At the r²SCAN+rVV10 level, the (1 0 0) AlGa3Sb4 surface (P-43m) (outermost layer half a layer of Ga, subsurface 2 Sb) shows an empty surface states below conduction bottom of 0.24 eV and a tensile surface stress averaged over directions of 0.3 N/m.
According to r2SCAN, the (10-14) RuAgO3 surface (R-3) (outermost layer O, subsurface O and RuO) has an empty surface states below conduction bottom of 0.11 eV and a tensile surface stress averaged over directions of 0.6 N/m.